Within optB88-vdW on rev-vdW-DF2 geometries, an ordered monolayer of the alkyne C20H38 (R-C≡CH → RCC* + ½ H2, R = octadecyl) on bare Ni(111) (3.85 molecules per nm², 1 per cell) (remark: this kind of calculation missed its lab check; such changes were mostly too negative; noisy by about 0.05 eV) is found to have an overlayer-induced change in work function ΔW of -1.35 eV.
Within optB88-vdW on rev-vdW-DF2 geometries, an ordered monolayer of the thiol C12H26S (R-SH → RS* + ½ H2, R = dodecyl) on clean Cu(110) (3.72 molecules/nm², 1 per cell) (remark: this kind of calculation missed its lab check; without the metal adatoms that real thiolates bind; such changes were mostly too negative; noisy by about 0.05 eV; a thicker slab binds a little more weakly) is found to have an overlayer-induced change in work function ΔW of -0.74 eV.
Within BEEF-vdW on rev-vdW-DF2 geometries, an ordered monolayer of C6H6O (R-OH → RO* + ½ H2, R = phenyl) on bare (110) surface of NiAl (4.33 molecules/nm², 2 per cell) (remark: this kind of calculation missed its lab check; such changes were mostly too negative) is found to have an overlayer-induced change in work function ΔW of -1.27 eV.
Within rev-vdW-DF2, an ordered monolayer of the amine C10H6F17N (R-NH2 → RNH2*, R = 1H,1H,2H,2H-perfluorodecyl) on unpassivated (110) face of rutile-structured TiO2 (2.09 molecules/nm², 2 per cell) (remark: this kind of calculation missed its lab check; sensitive to the slab's thickness; such changes were mostly too negative) is found to have a change in work function after coating, taken as the vacuum-level step with band bending neglected of -0.75 eV.
An ordered monolayer of the phosphonic acid C11H23O3P (R-PO(OH)2 → RPO3H* + ½ H2, R = undec-10-enyl) on clean Pt(111) (5 molecules/nm², 1 per cell) was studied in BEEF-vdW on rev-vdW-DF2 geometries (remark: this kind of calculation missed its lab check; such changes were mostly too negative; includes a rearrangement of the surface), where its overlayer-induced change in work function ΔW equals -1.72 eV.
Within rev-vdW-DF2, an ordered monolayer of the phosphonic acid C6H7O3P (R-PO(OH)2 → RPO3H* + H*, R = phenyl, H* on a surface anion) on clean β-Ga2O3(010) (2.91 molecules/nm², 2 per cell) (remark: this kind of calculation missed its lab check; such changes were mostly too negative; protons moved, so the layer isn't quite the equation's product; includes a rearrangement of the surface) is found to have a change in work function after coating, taken as the vacuum-level step with band bending neglected of -1.13 eV.
An ordered monolayer of the thiol C11H25NS (R-SH → RS* + H*, R = 11-aminoundecyl, H* on a surface anion) on clean monoclinic ZrO2(-111) (4.51 molecules/nm², 2 per cell) was studied in rev-vdW-DF2 (remark: this kind of calculation missed its lab check; such changes were mostly too negative; protons moved, so the layer isn't quite the equation's product), where its change in work function after coating, taken as the vacuum-level step with band bending neglected equals -0.31 eV.
Within r2SCAN+rVV10 on rev-vdW-DF2 geometries, an ordered monolayer of the silanetriol C4H12O3Si (O-H* + R-Si(OH)3 → O-Si(OH)2R* + H2O, R = butyl) on hydroxylated wurtzite ZnO(0001), with 5.6 bridging OH per nm² (3.7 molecules per nm², 2 per cell) (remark: this kind of calculation missed its lab check; the polar slab has an unscreened field; such changes were mostly too negative; the silanes aren't cross-linked; protons moved, so the layer isn't quite the equation's product; includes a rearrangement of the surface) is found to have a change in work function after coating, taken as the vacuum-level step with band bending neglected of 2.23 eV.
An ordered monolayer of the carboxylic acid C5H10O2 (R-COOH → RCOO* + ½ H2, R = butyl) on bare Rh(111) (5.36 molecules per nm², 1 per cell) was studied in optB88-vdW on rev-vdW-DF2 geometries (remark: this kind of calculation missed its lab check; such changes were mostly too negative; noisy by about 0.05 eV), where its overlayer-induced change in work function ΔW equals -1.68 eV.
An ordered monolayer of the phosphonic acid C8H19O3P (R-PO(OH)2 → RPO3H* + ½ H2, R = octyl) on clean Re(0001) (5.08 molecules/nm², 1 per cell) was studied in r2SCAN+rVV10 on rev-vdW-DF2 geometries (remark: this kind of calculation missed its lab check; such changes were mostly too negative), where its overlayer-induced change in work function ΔW equals -2.78 eV.
An ordered monolayer of the thiol C6HF5S (R-SH → RS* + ½ H2, R = pentafluorophenyl) on clean Mo(110) (3.58 molecules/nm², 2 per cell) was studied in r2SCAN+rVV10 on rev-vdW-DF2 geometries (remark: this kind of calculation missed its lab check; such changes were mostly too negative), where its overlayer-induced change in work function ΔW equals 0.11 eV.
An ordered monolayer of the thiol C8H18S (R-SH → RS* + ½ H2, R = octyl) on clean Pd(111) (5.09 molecules/nm², 1 per cell) was studied in optB88-vdW on rev-vdW-DF2 geometries (remark: this kind of calculation missed its lab check; r2SCAN+rVV10's magnetism here may be an artefact; such changes were mostly too negative; noisy by about 0.05 eV), where its overlayer-induced change in work function ΔW equals -1.94 eV.
Within BEEF-vdW on rev-vdW-DF2 geometries, an ordered monolayer of the thiol C2H6S (R-SH → RS* + H*, R = ethyl, H* on a surface anion) on bare GaN(10-10) (3.04 molecules per nm², 1 per cell) (remark: this kind of calculation missed its lab check; such changes were mostly too negative) is found to have a change in work function after coating, taken as the vacuum-level step with band bending neglected of -0.21 eV.
An ordered monolayer of the carboxylic acid C13H10O2 (R-COOH → RCOO* + ½ H2, R = biphenyl-4-yl) on bare (110) surface of RuAl (3.19 molecules/nm², 2 per cell) was studied in r2SCAN+rVV10 on rev-vdW-DF2 geometries (remark: this kind of calculation missed its lab check; r2SCAN+rVV10's magnetism here may be an artefact; such changes were mostly too negative), where its overlayer-induced change in work function ΔW equals -1.04 eV.
Within BEEF-vdW on rev-vdW-DF2 geometries, an ordered monolayer of the alcohol C18H38O (R-OH → RO* + ½ H2, R = octadecyl) on bare TiN(100) (3.2 molecules per nm², 2 per cell) (remark: this kind of calculation missed its lab check; such changes were mostly too negative) is found to have an overlayer-induced change in work function ΔW of 0.31 eV.
An ordered monolayer of the sulfonic acid C8H18O3S (R-SO3H → RSO3* + ½ H2, R = octyl) on clean Ir(111) (4.49 molecules/nm², 2 per cell) was studied in optB88-vdW on rev-vdW-DF2 geometries (remark: this kind of calculation missed its lab check; such changes were mostly too negative; noisy by about 0.05 eV), where its overlayer-induced change in work function ΔW equals -1.92 eV.
An ordered monolayer of the alcohol C18H38O (R-OH → RO* + H*, R = octadecyl, H* on a surface anion) on unpassivated (110) face of rutile-structured SnO2 (2.33 molecules/nm², 1 per cell) was studied in r2SCAN+rVV10 on rev-vdW-DF2 geometries (remark: this kind of calculation missed its lab check; sensitive to the slab's thickness; such changes were mostly too negative), where its change in work function after coating, taken as the vacuum-level step with band bending neglected equals -1.27 eV.
An ordered monolayer of the sulfonic acid C10H5F17O3S (R-SO3H → RSO3* + H*, R = 1H,1H,2H,2H-perfluorodecyl, H* on a surface anion) on clean monoclinic HfO2(001) (2.53 molecules/nm², 2 per cell) was studied in r2SCAN+rVV10 on rev-vdW-DF2 geometries (remark: this kind of calculation missed its lab check; such changes were mostly too negative; the surface may rebuild to a lower form; includes a rearrangement of the surface), where its change in work function after coating, taken as the vacuum-level step with band bending neglected equals -0.50 eV.
Within optB88-vdW on rev-vdW-DF2 geometries, an ordered monolayer of the carboxylic acid C11H5F17O2 (R-COOH → RCOO* + ½ H2, R = 1H,1H,2H,2H-perfluorodecyl) on bare WC(0001), ending in W (2.73 molecules/nm², 1 per cell) (remark: this kind of calculation missed its lab check; such changes were mostly too negative; noisy by about 0.05 eV; a carboxylate has bent over, and binds through its carbon too) is found to have an overlayer-induced change in work function ΔW of -0.01 eV.
An ordered monolayer of the thiol C6HF5S (R-SH → RS* + ½ H2, R = pentafluorophenyl) on clean Ru(0001) (3.97 molecules/nm², 2 per cell) was studied in rev-vdW-DF2 (remark: this kind of calculation missed its lab check; such changes were mostly too negative), where its overlayer-induced change in work function ΔW equals -0.16 eV.
Within r2SCAN+rVV10 on rev-vdW-DF2 geometries, an ordered monolayer of the carboxylic acid C13H26O2 (R-COOH → RCOO* + H*, R = dodecyl, H* on a surface anion) on bare (10-10) surface of AlN (2.59 molecules/nm², 2 per cell) (remark: this kind of calculation missed its lab check; such changes were mostly too negative) is found to have a change in work function after coating, taken as the vacuum-level step with band bending neglected of -1.50 eV.
An ordered monolayer of the sulfonic acid C18H38O3S (R-SO3H → RSO3* + H*, R = octadecyl, H* on a surface anion) on bare tetragonal SrTiO3(001), TiO2-ended (3.3 molecules per nm², 1 per cell) was studied in optB88-vdW on rev-vdW-DF2 geometries (remark: this kind of calculation missed its lab check; such changes were mostly too negative), where its change in work function after coating, taken as the vacuum-level step with band bending neglected equals -1.16 eV.
Within r2SCAN+rVV10 on rev-vdW-DF2 geometries, an ordered monolayer of the carboxylic acid C5H10O2 (R-COOH → RCOO* + H*, R = butyl, H* on a surface anion) on clean (1-102) facet of α-phase Al2O3 (2.74 molecules/nm², 2 per cell) (remark: this kind of calculation missed its lab check; such changes were mostly too negative) is found to have a change in work function after coating, taken as the vacuum-level step with band bending neglected of -1.04 eV.
An ordered monolayer of the silanetriol C4H12O3Si (O-H* + R-Si(OH)3 → O-Si(OH)2R* + H2O, R = butyl) on OH-saturated 4H-SiC(0001), each outermost Si carrying one OH (3.49 molecules/nm², 2 per cell) was studied in optB88-vdW on rev-vdW-DF2 geometries (remark: this kind of calculation missed its lab check; on the hexagonally stacked one of this polytype's two terraces; such changes were mostly too negative; the silanes aren't cross-linked; the uncoated slab has two close forms, which differ in work function), where its change in work function after coating, taken as the vacuum-level step with band bending neglected equals -0.10 eV.